DFT results

Compound  Symmetry  Case  Functional  E_surf [J m⁻²]
Cu2Rb3Cl7  Ccce, #68  (001) surface plane, 2 Cl termination above Rb3Cu2Cl3  r2SCAN+rVV10  0.26
NdOs4B4  P42/n  (110) surface, ending in half a plane of Nd over B  r²SCAN  2.29
NiFeBaAs2  I-4m2, #119  (001) surface plane, half a layer of Ba termination above As  r²SCAN  0.68
FeLaO3 perovskite  Pnma, #62  (100) surface plane, 2 O termination above La  r2SCAN+U  1.22
WCaO4  I4_1/a, #88  (101) surface plane, CaO termination above O  r²SCAN  0.70
TaSr3NaO6  R-3c, #167  (11-20) surface plane, 2 Sr termination above 2 O  r²SCAN  1.00
Rh8Sr3B6  Fmmm, #69  (001) surface plane, half a layer of Rh termination above Sr  r²SCAN  1.88
La3CBi  Pnma, #62  (101) surface plane, La termination above Bi  r2SCAN+rVV10  0.93
MnZr5Sb3  P-62m, #189  (10-10) surface plane, Sb termination above Sb and 2 Zr  r²SCAN  1.13
TlCrTe2  P-3m1  (0001) surface, ending in half a plane of Tl over Te  r2SCAN+rVV10  0.34
La5Ru2  C2/c  (100) surface, ending in La over Ru  r²SCAN  0.70
Bi2GeSe4  R-3m, #166  (0001) surface plane, Se termination above Bi  r2SCAN+rVV10  0.15
Zn2CdMgS4  I-42m, #121  (001) surface plane, half a layer of Zn termination above 2 S  r²SCAN  0.70
monoclinic NbGdO4  -  (110) surface plane, GdO termination above O  r²SCAN  1.20
H-type La2Si2O7  P-1  (010) surface, ending in O over SiO  r²SCAN  0.86
Al3Ti  I4/mmm, #139  (101) surface plane, half a layer of Al termination above Al, Al, Ti, Al, Al, Al and Ti  r²SCAN  1.97